Computed values

| crystal | case | functional | remark | result |
|---|---|---|---|---|
| single NbOI₂-type layer of TaOBrI placed with Br at the top and I at the bottom | after relaxation of an initially polar structure | r2SCAN+rVV10 | not checked against measurements; it has no polar well | thickness between the outermost atomic planes 4.43 Å; V(top vacuum) − V(bottom vacuum) -0.609 V |
| CuInP₂S₆-type monolayer of AgSbP₂Se₆ | relaxed from a polar start, dipole down | r2SCAN+rVV10 | not checked against measurements; it has no polar well | thickness between the outermost atomic planes 3.56 Å; V(top vacuum) − V(bottom vacuum) -0.002 V |
| monolayer In₂SeTe₂ in the α-In₂Se₃ structure with atomic sequence Se–In–Te–In–Te from bottom to top | geometry optimized from a polar guess, CN 4 metal at the bottom and CN 6 metal at the top | r2SCAN+rVV10 | not checked against measurements; rough, as the gap is nearly or fully closed; another form is lower than the polar one | thickness between the outermost atomic planes 7.21 Å; middle-anion height above the mean metal plane 0.445 Å; out-of-plane 2D polarisation (positive upwards) -7.21 pC/m; V(top vacuum) − V(bottom vacuum) -0.814 V |